DFT results

crystal; space group; case; theory; remark; A(¹³C) principal value (smallest in magnitude) [MHz]; A(¹³C) principal value (second largest in magnitude) [MHz]; ¹³C hyperfine tensor eigenvalue with the largest absolute value [MHz]; core-polarization contribution to the ¹³C isotropic hyperfine coupling constant [MHz]
4H-SiC; P6_3mc, No. 186; chlorine substitutional on carbon adjacent to a boron substitutional on silicon, 4H polytype, charge -1, spin 1/2, on the hexagonal site of C and the quasi-cubic site of Si, about C1 symmetry, nucleus: C with 4 Si at 1.83 to 1.90 Å, 1.83 Å from the atom with the most spin; HSE06; -; 20.0; 20.3; 26.9; -0.61
cubic diamond (C); -; substitutional platinum dopant, charge +1, spin 1/2, about C3v symmetry, nucleus: C with 4 C at 1.52 to 1.55 Å, 2.26 Å from the atom with the most spin, mean of 3 alike; HSE06; -; 30.2; 30.3; 41.6; -3.19
alpha-Al2O3; R-3c; C on O's site next to Ca on Al's site, charge 0, spin 1/2, about C1 symmetry, nucleus: C with 1 O at 1.51 Å, 3 Al at 1.91 to 2.14 Å and 1 Ca at 2.31 Å, part of the defect and with the most spin; HSE06; this charge is never the stable one; -10.2; -14.4; 191; -76.3